Calculated properties

[PBEsol] Pd6Mg2B (Fm-3m): formation enthalpy = -0.61 eV/atom
[MS2] RbLiPbF₆ (P312) (remark: doubtful: it includes the strain energy of another functional's geometry): formation enthalpy = -2.35 eV/atom